optB86b-vdW gives PdAu2Sn3 (space group #167) a density of states within about 0.4 eV of the Fermi level of 0.379 states/eV per atom.
HSEsol predicts that the (100) surface of RbMgMnCl6 (space group C2) (9.8 Å film) has a calculated band gap of 1.8 eV.
PBEsol predicts that the (0 0 1) surface plane of V3B3C (space group #63) (4.4 Å film) has a surface energy of 3.9 J/m².
HSE06 predicts that the (010) surface of Au2Cu13 (space group P-1) (10.8 Å film) has a density of states within about 0.2 eV of the Fermi level of 0.218 states/eV per atom.
SG4 gives the (010) surface of MgSnZn2O4 (space group Cm) (8.4 Å film) (remark: doubtful: it includes the strain energy of another functional's geometry) a surface energy of 0.5 J/m².
r²SCAN gives the (1 1 0) surface plane of PdAsO4 (space group #109) (4.6 Å film) a density of states within about 0.2 eV of the Fermi level of 0.813 states/eV per atom.
AK13 gives a germanium-for-indium substitution (GeIn) (site 3 of 4) in ordered InTe0.25S0.75 (space group #6) (6.25% Ge) a calculated gap between filled and empty levels of 0.758 eV.
HSE06 gives a phosphorus-for-antimony substitution (PSb) (site 4 of 4) in ordered In0.75Al0.25Sb (space group #160) (1 in 16) (remark: doubtful: it includes the strain energy of another functional's geometry) a substitution energy of 0.0 eV.
WC predicts that the (0 1 0) surface plane of Ag2HgGeS3Te (space group #8) (4.0 Å film) (remark: doubtful: it includes the strain energy of another functional's geometry) has a surface energy of 0.4 J/m².
r²SCAN predicts that ordered Ge0.5Si0.5O2 (space group #7) has a mean distance from Ge to its 4 nearest neighbours of 1.743 Å.
HISS predicts that the (1 0 0) surface plane of MnAuO3 (space group #11) (8.9 Å film) (remark: not the ground state) has a net magnetic moment of 0.8 μB per atom.
PET-OMat-S (machine-learned potential) predicts that an iron-for-iridium substitution (FeIr) in Ir2Rh7 (space group #162) (1 in 6) has a substitution energy of 0.0 eV.
HSE06 predicts that a sheet of MoReS4 has an electron affinity of 4.2 eV.
r²SCAN gives Nb4VGe3 (space group I4/mcm) a volume of 16 Å³ per atom.
HSE06 predicts that an yttrium-for-scandium substitution (YSc) in ScInGaN3 (space group #9) (1 in 6) has a substitution energy of 0.6 eV.
MS-B86bl predicts that Ba2CdAsP (space group #46) (remark: doubtful: it includes the strain energy of another functional's geometry) has an energy of mixing from Ba2CdAs2 and Ba2CdP2 in the Ibam structure of 2.261 meV/atom.